Calculated properties

Formula  Space group  System  Theory  Remark  DOS near EF (about ±0.2 eV) [states/eV per atom]
intermetallic HfZr2Cu  P4/mmm, #123  -  WC  -  0.807
TiZnAl  P63/mmc  +1% uniaxial strain along [1-100]  MS1  doubtful  0.481